Crystal	Symmetry	Case	Functional	Remark	Calculated energy band gap [eV]
Mg4La2PtPd	Amm2	(010)-oriented surface, 6.4 Å film	r2SCAN+D3(BJ)+SOC	-	0.00
BiIn2Sb3Te9	Cm	2D slab, 1 layer	rVV10	-	0.31
Sc3NiGa3Ge2	P-62m	(10-10)-oriented surface, 5.7 Å film	HSEsol	-	0.00
BiRhBr6	C2	sheet, 3 layers	DFT (LDA)	-	1.22
Cu2CdGeS3Te	Cm	(010) surface, 15.8 Å film	DFT-HSE06	-	1.89
LiC2HO2	P-1	(010) surface, 9.4 Å film	HSE12	-	5.12
Pt2Ni5	C2/m	(100) surface, 11.9 Å film	DFT-HSE06	-	0.00
Ag4In	R-3m	(0001)-oriented surface, 11.7 Å film	DFT-HSE06	-	0.00
Na3CrO4	I-42m	(100)-oriented surface, 10.0 Å film	DFT-HSE06	doubtful	0.89
ordered MgSe0.2Te0.8	I-4m2	-	DFT-HSE06	-	3.06
AlVO4	Cmcm	-	PBEsol+DMFT	-	3.65
Y4HfN5	I4/m	(110)-oriented surface, 16.0 Å film	HSE12s	-	0.00
SnSeTe	C2/m	(110)-oriented surface, 11.4 Å film	HSE12s+SOC	-	0.00
CaFeO2Cl	C2/m	-	DFT-HSE06	-	2.83
Fe3Co3Ni	R3m	(11-20)-oriented surface, 4.9 Å film	DFT-PBEsol	-	0.00
RbInP	C2/m	(010)-oriented surface, 6.2 Å film	DFT-HSE06	-	0.64
Hf3Zr2S9Te	Cm	sheet, 2 layers	r2SCAN+D3(BJ)	-	0.38
ordered Mg0.4Cd0.6S0.8Se0.2	Imm2	(010)-oriented surface, 8.2 Å film	HSE03	-	2.56
LiYI4	P2/m	sheet, 2 layers	DFT (LDA)	-	1.96
Sc2FePd	P4/mmm	-	DFT-PBEsol	-	0.00
CdHg4STe4	Imm2	(100) surface, 6.8 Å film	DFT-HSE06	-	1.60
ThOPo	P4/nmm	sheet, 2 layers	HSE06+D3(BJ)	-	1.26
VNiGe	Pnma	(001)-oriented surface, 14.0 Å film	DFT-HSE06	-	0.00
Sc4SbBi3	P2/c	(010)-oriented surface, 8.3 Å film	DFT-HSE06	-	0.00
Ba4P2O	Cmce	(110)-oriented surface, 16.2 Å film	HLE16	-	1.48
MgHfTiO5	Cmc2_1	-	DFT-HSE06	-	4.93
Ti3Pd4In2	P-3m1	(10-10)-oriented surface, 11.5 Å film	DFT-HSE06	-	0.00
LaAu3Al3	Pmmn	(010)-oriented surface, 10.6 Å film	HSE12	-	0.00
Na2SrO2	P-3m1	(11-20)-oriented surface, 9.4 Å film	DFT-HSE06	-	2.95
ordered Hf0.5Zr0.5S1.5Se0.5	C2/m	2D slab, 3 layers	MGGAC	-	1.38
Cs2GeI4	I4/mmm	(100)-oriented surface, 5.8 Å film	DFT-HSE06	-	2.24
Na2UO4	Pbam	(100)-oriented surface, 8.5 Å film	HISS+SOC	doubtful: the k-points may have missed a band edge, or a crossing of bands	4.27